At the r²SCAN level, cubic SrYMgIn [No. 216] shows a mean Bader atomic volume of strontium of 20.9 Å^3, a mean Bader atomic volume of yttrium of 23.3 Å^3, a mean Bader atomic volume of magnesium of 28.8 Å^3 and a mean Bader atomic volume of indium of 47.2 Å^3.